{"formula": "solution-phase reaction HCl + ZrF3(NH2) → NH3 + ZrF3Cl (solvent: water)", "case": "undissociated species, c = 1 mol/L, pure H2O as implicit solvent only", "xc": "ωB97M-V/SMD//B3LYP-D4", "remark": "checked against only a few measurements", "G(products) − G(reactants) at 25 °C [kJ/mol]": -85.5, "ΔE_rxn (electronic) [kJ/mol]": -95.4}